First-principles data

According to BEEF-vdW, Te substituting for Sb (site 5 of 7) in In2Ga5Sb7 (space group P1) (1 in 14) (remark: doubtful) has an energy of substitution of -0.03 eV.

At the MACE-MPA-0 (machine-learned potential) level, Zn substituting for Cu (next to 4 Cu, 4 Mg and 4 Pd) in Mg2Pd3Cu3 (space group Pmmm) (1 in 12) shows an energy of substitution of -0.27 eV.

At the SevenNet-0 (machine-learned potential) level, a Co-for-Sn substitution (CoSn) in NaCl-type SnSe (site fraction 1/16) shows an energy of substitution of 1.41 eV.

At the HSE06 level, Sb substituting for Si (site 1 of 2) in LaYSiO5 (space group Pc) (1 in 4) shows an energy of substitution of 7.23 eV.

According to rev-vdW-DF2, a Te-for-Se substitution (TeSe) in Y₄AsP₂Se (space group P2/m) (site fraction 1/4) (remark: doubtful: it includes the strain energy of another functional's geometry) has an energy of substitution of 1.27 eV.

At the HSE06 level, Fe substituting for Nb in a sheet of NbTe2 (1 in 12) (remark: doubtful: it includes the strain energy of another functional's geometry) shows an energy of substitution of 0.32 eV.

According to HSE06, a Na-for-Ge substitution (NaGe) in Ge₂N₂O (space group Cm) (site fraction 1/12) (remark: doubtful: it includes the strain energy of another functional's geometry) has an energy of substitution of 6.77 eV.

At the PET-MAD-S 1.6 (machine-learned potential) level, Ag substituting for Pt in Sr2CaPt6PdB2 (space group C2/m) (1 in 18) shows an energy of substitution of 1.58 eV.

At the PBEsol level, an Ir-for-Sn substitution (IrSn) in Cr3Si-type Mo₃Sn (site fraction 1/8) shows an energy of substitution of -0.31 eV.

At the LDA level, a Si-for-B substitution (SiB) (site 1 of 2) in InAl₃B₂As₆ (space group P1) (site fraction 1/4) (remark: doubtful: it includes the strain energy of another functional's geometry) shows an energy of substitution of -0.98 eV.

According to r2SCAN, a Cr-for-Ag substitution (CrAg) in AgAlS₂ (space group P3m1) (site fraction 1/9) has an energy of substitution of 0.09 eV.

According to r2SCAN, a Re-for-Al substitution (ReAl) (site 3 of 3) in WAl₅ (space group P6₃22) (site fraction 1/30) has an energy of substitution of 0.63 eV.

At the SevenNet-l3i5 (machine-learned potential) level, a Sb-for-S substitution (SbS) (next to 3 In and 1 Mg) in MgMnIn₄S₈ (space group R3m) (site fraction 1/16) (remark: not the ground state) shows an energy of substitution of 2.16 eV.

At the PET-OMAD-S (machine-learned potential) level, a Ga-for-Si substitution (GaSi) in BeHfSi (space group P6₃/mmc) (site fraction 1/24) shows an energy of substitution of 0.61 eV.

According to vdW-DF2, a Se-for-Te substitution (SeTe) (4-fold site) in Ir₃Te₈ (space group R3̄) (site fraction 1/32) (remark: doubtful: it includes the strain energy of another functional's geometry) has an energy of substitution of 0.10 eV.

At the HSE06 level, Ga substituting for Au in Nb3Au2 (space group I4/mmm) (1 in 10) shows an energy of substitution of -0.17 eV.

According to vdW-DF2, a B-for-C substitution (BC) (site 1 of 3) in Y₄C₅ (space group Pbam) (site fraction 1/20) (remark: doubtful: it includes the strain energy of another functional's geometry) has an energy of substitution of 1.10 eV.

At the PBEsol level, a Mo-for-Ti substitution (MoTi) (site 2 of 2) in Zr₄Ti₃N₇ (space group P1̄) (site fraction 1/6) shows an energy of substitution of 2.81 eV.

According to r²SCAN+rVV10, a Ge-for-As substitution (GeAs) (site 2 of 2) in Ti₃Ni₄As₄ (space group I4̄2m) (site fraction 1/12) (remark: doubtful: it includes the strain energy of another functional's geometry) has an energy of substitution of 1.07 eV.

At the HSE06 level, a S-for-I substitution (SI) (site 1 of 2) in a sheet of ZrI₂ (site fraction 1/24) shows an energy of substitution of -0.84 eV.

According to PBEsol, a Sn-for-In substitution (SnIn) in Np₂Ni₂In (space group P4/mbm) (site fraction 1/6) (remark: not the ground state) has an energy of substitution of -0.57 eV.

According to r²SCAN+rVV10, Au substituting for Si in hexagonal diamond Si (space group P63/mmc) (1 in 48) has an energy of substitution of 1.62 eV.

At the PBEsol level, a Zn-for-Sn substitution (ZnSn) (4-fold site) in La₂Cu₄AlSn₃ (space group C222) (site fraction 1/9) shows an energy of substitution of 0.66 eV.

According to PET-OMat-S (machine-learned potential), a P-for-Te substitution (PTe) (site 2 of 4) in Cd₅Hg₃Se₂Te₆ (space group Pmm2) (site fraction 1/12) has an energy of substitution of 1.16 eV.